rev-vdW-DF2 predicts that the reaction WHCp2* → WCp2* + H* on W(110) has a W-H separation at the saddle point for the dissociating bond of 2.36 Å, a transition-state imaginary-mode wavenumber with immobile slab atoms, sign dropped of 407 cm^-1, a net Bader charge on the adsorbate in the activated complex of -1.47 e and an E_ZPE(TS) − E_ZPE(IS) of -0.09 eV.